Computed values

rock-salt lead selenide | DFT (r2SCAN) | directionally averaged hole effective mass (harmonic mean): 0.129 m_0; vs experimental value: hole mass = 0.34 m_e (300 K)
Cu$_{2}$AlGaO$_{4}$ (space group P$\bar{3}$m1, no. 164) | DFT-PBEsol (remark: doubtful) | directionally averaged hole effective mass (harmonic mean): 3.896 m_0